## LiCrSe2 [R-3m]
r²SCAN results
mean electron effective mass: 0.84 m_e

## Hf4IrRh3As4 [P-43m]
r²SCAN results
mean electron effective mass: 0.14 m_e

## WMo3Se8 [P-6m2], -2% biaxial strain in the (0001) plane
r2SCAN+D3(BJ) results
mean electron effective mass: 0.51 m_e

## Ag3Zn2F7 [I4/mmm], at 4 GPa
GGA-PBEsol results
mean electron effective mass: 0.39 m_e